Computed values

wurtzite GaN co-doped with Be (8.33% of cation sites) and Hf (8.33% of cation sites) (zero stress, one Ga40Be4Hf4N48 special quasirandom structure (SQS)) was studied in HSE06 (remark: not checked against measurements), where its k_t² equals 2.6 %.
wurtzite GaN co-doped with Ca (8.33% of cation sites) and Ti (8.33% of cation sites) ((0001)-oriented film at 0% biaxial strain, single Ga40Ca4Ti4N48 special quasirandom structure) was studied in PBEsol (remark: not checked against measurements), where its k_t² equals 3.6 %.